Calculations on octafluorocyclobutane adsorbed on amorphous SiO2 with 4.1 OH per nm² (coverage 0.69 per nm², intact) with r2SCAN+rVV10 (remark: one small patch, and a learned potential made the glass; the surface is metastable, as it has a lower form) yield a shortest H-bond distance r(H···F), surface O-H donor of 2.10 Å and a largest Δr(C–F) upon adsorption of 0.011 Å.

With r2SCAN+rVV10, we obtain for gallium acetylacetonate Ga(acac)3 on hydroxylated α-Al₂O₃(0001) with 15.3 bridging OH per nm² (undissociated, 0.73 molecules/nm²) a shortest O-H···O hydrogen bond length, from surface H to acceptor O of 2.04 Å, a largest Δr(Ga–O) upon adsorption of 0.035 Å, a largest Δr(C–O) upon adsorption of 0.015 Å and a maximum adsorption-induced C–C bond length change of -0.011 Å.